Simulation summary

Task: estimate the r²SCAN result for a Si dangling bond (backed by two Si and one Ge, a model of the Pb1 centre) with added Br near the interface of SiO2 on Si0.75Ge0.25(001) strained to Si (1.0 Å into the Si0.75Ge0.25 from interface 1) (remark: one site in one model; the site was built around H, so may be tight; a lower structure may be missing; its depth differs with its charge; not checked against measurements).
Answer: E$_{bind}$ of Br (isolated-atom reference, positive = stable against loss of the atom), same charge 0 with and without the atom 2.36 eV, E$_b$ vs. free Br atom (E$_F$ = E$_V$ of Si$_{0.75}$Ge$_{0.25}$, positive when bound) 2.36 eV, Br binding energy E$_b$ (free-atom reference, positive if bound, E$_F$ at Si$_{0.75}$Ge$_{0.25}$ midgap) 2.36 eV and binding energy relative to an isolated Br atom with the Fermi level at the conduction band minimum of Si$_{0.75}$Ge$_{0.25}$ (positive = bound) 2.35 eV

Q: What does HSE give for an As dangling bond (backed by one Al, one Ga and one In) with added Br near the interface of Al2O3 on As-terminated In0.5Ga0.5As(001) (0.8 Å into the In0.5Ga0.5As from interface 2, the lower As-terminated (001) face of In0.5Ga0.5As against Al2O3) (remark: one site in one model; the site was built around H, so may be tight; a lower structure may be missing; the passivant doesn't stay bonded at the defect; the defect moves or rebonds away from this site; not checked against measurements)?
A: The E$_{bind}$ of Br (isolated-atom reference, positive = stable against loss of the atom), same charge -1 with and without the atom is 2.61 eV and the binding energy relative to an isolated Br atom with the Fermi level at the conduction band minimum of In$_{0.5}$Ga$_{0.5}$As (positive = bound) is 2.61 eV.